Calculated properties

wurtzite GaN [P63mc], Li on Ga's site next to interstitial H, charge +1, spin 1, about Cs symmetry, nucleus: Ga with 4 N at 1.93 to 1.95 Å, 1.95 Å from the atom with the most spin, mean of 2 alike, the higher in isotropic coupling's size of 2 such | hybrid DFT (HSE06) (remark: the isotropic part lacks core polarization) | principal ⁶⁹Ga hyperfine value (smallest in size) -54.6 MHz | principal ⁶⁹Ga hyperfine value (middle in size) -57.6 MHz | principal ⁶⁹Ga hyperfine value (largest in size) -58.1 MHz